[HSE06 ΔSCF on r2SCAN+rVV10 geometries] hydroxylated anatase TiO₂(001) surface (4.7 terminal OH/nm²), Ti atom (in Br2HOTi; bonded to O and 2 Br, and to 2 O of the surface) of the adsorbed product of the step O-TiBr3* + H2O → O-TiBr2(OH)* + HBr (earlier: TiBr4 binds at O-H and loses Br as HBr), coverage 0.78 per nm² (remark: not checked against measurements; the real surface's full reconstruction is left out; the product may have lower forms; less sure for a transition metal in a compound): XPS chemical shift of Ti 2p3/2 vs. Ti bonded to 4 Br in TiBr₄(g) = -1.11 eV